Computed values

Compound, Symmetry, Theory, Result
tetragonal Ba2PuHfN4, P4mm, hybrid DFT (HSE06), computed E_g 1.37 eV
rhombohedral LuBi(BO3)2, R-3, r²SCAN shifted to the HSE06 gap, "lowest photon energy with direct absorption coefficient α_dir ≥ 1 μm⁻¹ 5.38 eV; computed blueshift of the absorption onset from the bandgap 0.13 eV; lowest photon energy with direct absorption coefficient α_dir ≥ 10 μm⁻¹ 5.50 eV; α_direct at λ = 589 nm 0.00 per μm; ideal solar cell efficiency η (thickness L = 0.5 μm, direct absorption) 0.0 %"
orthorhombic BaCuMgSe3, Cmcm, DFT (r2SCAN), magnitude of the Cu quadrupole coupling constant 7.98 MHz; Cu NQR frequency ν_NQR (highest line) 4.48 MHz; Mg-site V_zz -0.15 ×10²¹ V/m²; EFG asymmetry parameter η at the Mg site 0.10; magnitude of the Mg quadrupole coupling constant 0.714 MHz; Mg NQR frequency ν_NQR (highest line) 0.214 MHz
tetragonal CaCoZnGa2, P4/mmm, DFT (r2SCAN), Co 3d PDOS per atom integrated over occupied states 8.0; Co 3d-band center vs. E_F (occupied states) -2.26 eV; Zn 3d PDOS per atom integrated over occupied states 10; Zn 3d-band center vs. E_F (occupied states) -7.33 eV; Ga 4s PDOS per atom integrated over occupied states 1.4; Ga 4s-band center vs. E_F (occupied states) -6.43 eV